Computed values

transition-state theory on rev-vdW-DF2//r2SCAN+rVV10 run on clean (111) surface of copper, reaction CoCp2 → Co(C5H5)* + C5H5* (CoCp2 = bis(cyclopentadienyl)cobalt) at a full inhibitor layer of butanethiol (bound by BuSH → C4H9S* + ½ H2; 6.1 per nm²), less one molecule per cell,, 1.48 nm² supercell, gas pressure 10 Pa (remark: not checked against measurements; a surface atom is drawn up, over an unknown barrier; from a constrained structure, not a true saddle; the final products' energy is unknown; with estimated vibrations) finished: log10 of the net rate per site in s⁻¹ at 150 °C, for this reaction in the absence of competing ones = -42.7, log10 of the net rate per site in s⁻¹ at 250 °C, for this reaction in the absence of competing ones = -34.5, log10 of the net rate per site in s⁻¹ at 350 °C, for this reaction in the absence of competing ones = -28.9
RPBE-D3(0) on r2SCAN+rVV10 geometries run on one Br atom on free-standing graphene with a six-atom hole (one ring) whose 6 rim atoms are replaced by O, where it lands finished: total spin magnetic moment = 1 Bohr magnetons
DD-PBE0 on HSE06 geometries run on diamond (carbon), As-vacancy complex, charge +1, spin 1, about D3d symmetry, nucleus: As with 6 C at 2.02 Å, part of the defect, 2.02 Å from the atom with the most spin finished: ⁷⁵As nuclear quadrupole coupling constant = 57.2 MHz, net spin within the atom's Voronoi cell = -0.011 electrons
PBE0-D3(BJ)/SMD//B3LYP-D4 run on aqueous cleavage of the Si-O bond of Si(OH)3-OAs(OH)2 (a cluster model of arsenic-doped oxide) by HF with H3O⁺, 3 extra explicit H2O, [preassociated etchant] = 1 M, associative mechanism (remark: this method missed its lab check) finished: Gibbs free energy of the fourth transition state (Si-O bond cleavage) relative to the separated reactants at 25 °C = 24.8 kJ/mol, G_rel of the product complex (25 °C, reference: infinitely separated reactants) = -14.4 kJ/mol
ωB97M-V//ωB97X-D3(BJ) run on the gas-phase dissociative ionization e⁻ + Ni(EtCp)2 → Ni(EtCp) + EtCp⁺ + 2 e⁻ (remark: not checked against measurements; a ground state's spin is unsure) finished: thermodynamic threshold energy at 0 K = 11.38 eV
r2SCAN meta-GGA run on amorphous InGaZnO4 of low density (5.53 g/cm³), 16 O atoms (those within 4 Å of the defect) at an O vacancy holding two H (charge 0; as two H on metals; the missing O was bonded to 2 In and 2 Zn; nearest metals In at 2.0 Å, Zn at 2.2 Å, In at 2.3 Å, Zn at 2.5 Å and Zn at 3.5 Å) (remark: not checked against measurements; a learned potential made the glass) finished: mean O 1s ΔBE (initial state, same atoms, defective minus defect-free) = -0.04 eV
LAK on r2SCAN geometries run on SiGe (F-43m) with Bi on 1.56% of the Ge sites (3.7×10²⁰ cm⁻³), ordered alloy, periodic array of neutral dopants, at the undoped r2SCAN lattice, no spin-orbit coupling (remark: not checked against measurements) finished: Fermi energy measured from the bottom of the conduction band = 0.116 eV
harmonic transition-state theory on rev-vdW-DF2 run on Ir(acac)3* → Ir(acac)2* + acac* on O-precovered Ir(111) (5.0 O/nm²), 1.61 nm² cell, acac: acetylacetonate (remark: this method missed its lab check on clean surfaces' barriers; any barrier to entering the layer is left out; DFT didn't follow the whole path; may be too fast, as any rise to the separated fragments isn't counted) finished: log10 of the unblocked reaction probability per gas-surface encounter at 300 °C (no blocking by the layer) = -5.0
ωB97M-V//ωB97X-D3(BJ) run on the gas-phase ion-pair formation e⁻ + MoCp(CO)2(NO) → MoCp(CO)2⁺ + NO⁻ + e⁻ (remark: not checked against measurements; far from the other functionals; a ground state's spin is unsure) finished: thermodynamic threshold energy at 0 K = 9.76 eV
PBEsol on HSE06 geometries run on HfO₂/nitrided SiO₂ bilayer on a (001)-oriented silicon substrate, Si dangling bond (backed by two Si and one O) (charge -1; at the Si/SiO2 interface at the channel's lower face; nearest its centre are Si at 0.0 Å, O at 1.7 Å and Si at 2.4 Å) in a stack (remark: atoms' shifts narrowly missed their lab check; one small model of the interface) finished: defect-induced Si 2p BE shift in the initial-state approximation (one atom, 3.8 Å from the defect center) = -0.37 eV, defect-induced O 1s BE shift in the initial-state approximation (one atom, 3.9 Å from the defect center) = -0.24 eV, initial-state contribution to the defect-induced Si 2p binding-energy shift ΔE_B, averaged over 2 atoms at a distance of 4.0 Å from the defect center = -0.34 eV, defect-induced O 1s BE shift in the initial-state approximation (one atom, 4.0 Å from the defect center) = -0.19 eV, change in O 1s binding energy on introducing the defect (initial-state model, 3-atom average for the lower-valued of 2 kinds of site 4.1 Å from the defect centre) = -0.31 eV, initial-state O 1s core-level shift (CLS) in binding energy due to the defect for a single atom at 4.1 Å from its centre (higher in value of 2 inequivalent sites there) = -0.15 eV
r2SCAN+rVV10 run on N₂O adsorbed on the hydroxylated (101̄0) surface of wurtzite ZnO carrying 3.0 terminal OH, 3.0 bridging OH and 3.0 H₂O per nm², adsorbed without dissociation, 0.75/nm² finished: minimum nonbonded N(ads)···Zn(surf) distance = 3.32 Å, maximum adsorption-induced N–O bond length change = -0.003 Å, largest change in N-N bond length on adsorption = 0.000 Å
r2SCAN on HSE06 geometries run on elemental silicon, complex of a substitutional In atom and a native Si interstitial, spin-1/2 center with charge 0, near-Cs symmetry (remark: probably depends on the cell's size) finished: total spin population on the In atoms = 0.03 electrons, total spin population on the Si atoms = 0.97 electrons
ωB97M-V//ωB97X-D3(BJ) run on gas-phase ligand exchange between NbI₅ and Al(CH₃)₃ to form Nb(CH₃)I₄ and Al(CH₃)₂I (remark: not checked against measurements) finished: Δ_rH(298 K) = -44.1 kJ/mol, Gibbs free energy of reaction at 100 °C and 1 bar = -49.6 kJ/mol, Gibbs free energy of reaction at 200 °C and 1 bar = -51.5 kJ/mol, Gibbs free energy of reaction at 300 °C and 1 bar = -53.4 kJ/mol, Gibbs free energy of reaction at 400 °C and 1 bar = -55.5 kJ/mol
RPBE//rev-vdW-DF2 run on the reaction Nb(CH2)(CH3)2Cl2* → Nb(CH3)2Cl2* + CH2* on Si-terminated NbSi2(10-12) (remark: this method puts whole depositions too far uphill; a bond is so stretched that an adsorbate may be little more than its pieces; the surface itself rearranges) finished: energy change of the surface reaction, each species adsorbed on its own = -0.30 eV
HSE06 ΔSCF on r2SCAN+rVV10 geometries run on OH-terminated amorphous SiO₂ (4.1 OH nm⁻²), F atom (bonded to B; accepting 2 H bonds from O) of intact adsorbed BF3, surface coverage 0.69 nm⁻² (remark: its lab check passed, but had no case like this; one small patch, and a learned potential made the glass; the surface is metastable, as it has a lower form; at best metastable, as a reacted form is lower) finished: F 1s binding energy (referenced to the vacuum level of the adsorbate-free surface, calibrated to one measured line) = 692.37 eV
harmonic transition-state theory on RPBE//rev-vdW-DF2 run on CH₃CH₂I(ads) → CH₂CH₂I(ads) + H(ads) on the Rh(111) surface (remark: a reactant or product has no intact minimum; further bonds break past the saddle) finished: log10 of the rate constant of the forward reaction in s⁻¹ at 200 °C = 11.1, log10 of the rate constant of the forward reaction in s⁻¹ at 300 °C = 11.4, log10 of the rate constant of the forward reaction in s⁻¹ at 400 °C = 11.7, log10 of the reactive sticking probability at 300 °C = -2.4
PBE0-D3(BJ) run on gaseous TaMeF4 finished: Ta-L bond length (L bound through C) = 2.119 Å, d_min(Ta-F), central atom to ligand = 1.850 Å, r_max(Ta–F), central atom to ligand = 1.876 Å, IAO net atomic charge on the central tantalum atom = 2.10 e, q_Bader(Ta), central atom = 3.03 e
scalar-relativistic LDA run on indium–gold neutral-atom pair in isolation, lowest state identified, atoms colliding head-on, vs. initial relative kinetic energy (remark: not checked against measurements) finished: minimum internuclear distance at a collision energy of 1000 eV = 0.757 Å, minimum internuclear distance at a collision energy of 3000 eV = 0.557 Å
a collision-limit estimate on PBE0-D3(BJ) run on gas-phase reaction CoCl2(PMe3) → CoCl2 + PMe3 (remark: not checked against measurements; a ground state's spin is unsure) finished: log₁₀ of the upper-bound high-pressure-limit rate coefficient in s⁻¹ at 200 °C = 2.1, log₁₀ of the upper-bound high-pressure-limit rate coefficient in s⁻¹ at 300 °C = 4.6, log₁₀ of the upper-bound high-pressure-limit rate coefficient in s⁻¹ at 400 °C = 6.5
r2SCAN meta-GGA run on amorphous In2O3, O atom (bonded to 4 In; 3.91 Å from the defect) at interstitial H (charge -1; as H on metal; nearest metals In at 1.9 Å, In at 1.9 Å, In at 2.7 Å, In at 2.7 Å and In at 3.4 Å) (remark: such values missed their lab check; a learned potential made the glass; usually not the lowest form at this charge; includes a lasting rearrangement of the glass) finished: oxygen-17 quadrupolar coupling C_Q = -1.50 MHz, EFG asymmetry parameter η = 0.43
r2SCAN+rVV10 run on amorphous Si₂N₂O surface carrying 1.7 × 10¹⁴ NH₂, 3.4 × 10¹⁴ OH and 3.4 × 10¹⁴ NH per cm², band of the bend of OH bonded to Si (mixed with the antisymmetric Si-N stretch of NH bonded to two Si; the 2nd highest in wavenumber of 3 such; one mode per cell), 1.2 nm² surface cell (remark: one small patch, and a learned potential made the glass) finished: relative contribution of the named vibration to the band = 53 %
r2SCAN-D4//ωB97X-D3(BJ) run on the gas-phase dissociative electron attachment e⁻ + Ru(acac)2(CO)2 → Ru(acac)2(CO)⁻ + CO, acac: acetylacetonato (remark: not checked against measurements) finished: thermodynamic threshold energy at 0 K = 0.86 eV
r2SCAN on HSE06 geometries run on 4H-carborundum [P6₃mc], B on the C site, 4H polytype, charge 0, spin 1/2, on the quasi-cubic site of C, about C1 symmetry, nucleus: C with 4 Si at 1.87 to 1.90 Å, 3.15 Å from the atom with the most spin finished: net spin within the atom's Voronoi cell = 0.024 electrons
ωB97M-V//ωB97X-D3(BJ) run on gas-phase dissociation Zn(MeCp)⁺ → Zn + MeCp⁺ (remark: not checked against measurements; unsure, as CCSD(T) disagrees; a ground state's spin is unsure) finished: dissociation energy (T = 0 K) = 1.19 eV
ωB97M-V//ωB97X-D3(BJ) run on gaseous ScMe2(OH), name: hydroxodimethylscandium finished: C 2p contribution to the orbital from which the electron is removed in vertical ionisation = 76 %, Sc 3d contribution to the orbital from which the electron is removed in vertical ionisation = 7 %, C 2s contribution to the orbital from which the electron is removed in vertical ionisation = 5 %, fraction of the vertically ionized orbital outside the occupied free-atom shells = 4 %, root-mean-square orbital radius r_rms of the electron removed by vertical ionization = 2.0 Å
DFT (PBEsol) run on Ni vacancy on Al-terminated D513 Ni2Al3(0001), ideal bulk truncation, energetically most favorable termination (remark: not checked against measurements; this ideal face wouldn't be stable in equilibrium) finished: E_f,eff (300 °C, stoichiometric bulk reference) = 0.41 eV
rev-vdW-DF2//r2SCAN+rVV10 run on clean (110) surface of tungsten, (cyclopentadienyl)tris(dimethylamido)hafnium adsorbed on a full inhibitor layer of isopropanol (bound by iPrOH → C3H7O* + ½ H2; 4.0 per nm²), surface cell area 1.48 nm² (remark: not checked against measurements) finished: molecular adsorption energy, E(surface + molecule) − E(surface) − E(molecule) = -0.66 eV
LAK on r2SCAN geometries run on amorphous InGaZnO_x (In/Ga/Zn molar ratio 3/2/1), hydroxyl's O at interstitial H (charge +1) (remark: such values missed their lab check; a learned potential made the glass; some sites include a lasting rearrangement of the glass) finished: ¹⁷O C_Q magnitude (mean of 8 sites) = 5.85 MHz, minimum magnitude of the ¹⁷O quadrupolar coupling constant C_Q over 8 sites = 5.06 MHz, unsigned ¹⁷O QCC (C_Q), max. over 8 sites = 6.81 MHz, 1σ variation over 8 sites in the unsigned ¹⁷O NMR quadrupolar coupling C_Q = 0.69 MHz
RPBE run on a regular Ga-O bond near the interface of amorphous Al2O3 on amorphous In3GaZn2O8, 0.4 Å into the amorphous Al2O3 from interface 1, total charge 0, reaction: Ga-O + H2O → Ga-OH + H-O (remark: one path at one site in one model; may include a change elsewhere in the stack; not checked against measurements) finished: activation energy of the forward reaction = 1.02 eV
rev-vdW-DF2 run on SiH₂Cl/MoSi₂(110) (tetragonal phase, Mo/Si-terminated) finished: net charge of the adsorbed species by Bader analysis = -0.33 e, work function change upon adsorption at one adsorbate per 1.25 nm² = 0.31 eV, maximum harmonic vibrational wavenumber of the adsorbate = 2146 1/cm
r2SCAN+rVV10 run on Ge-doped monoclinic Hf₀.₅Zr₀.₅O₂ (P21/c) with 6.25% of cation sites substituted, on a (111) polar-phase template at -2% epitaxial strain, in its own energetically favored orientation, one Hf₁₅Zr₁₅Ge₂O₆₄ quasirandom configuration (remark: the monoclinic phase is strongly distorted) finished: ECN(Ge) = 5.4, mean Ge bond length = 1.898 Å, ECN(Hf) = 6.3, mean Hf bond length = 2.110 Å, ECN(Zr) = 6.2, mean Zr bond length = 2.115 Å
DFT (PBEsol) run on germanium [Fd3̄m], ordered alloy formed by replacing 1 out of every 2 Ge atoms with Sn, neutral GeSn supercell, space group F4̄3m finished: average cell edge a reduced to the host unit cell = 6.115 Å